Formula, Theory, Rigidity modulus μ of the isotropic aggregate [GPa], Tensile modulus (isotropic) [GPa], ν (polycrystalline), Elastic modulus C11 [GPa], Elastic modulus C12 [GPa], Elastic modulus C13 [GPa], lab value
Cu2Mg Laves phase, r2SCAN+rVV10, 42.4, 112, 0.325, 151, 85.2, 85.2, "shear modulus 36 GPa (Voigt average from measured stiffnesses), C11 125 GPa, C12 71.7 GPa"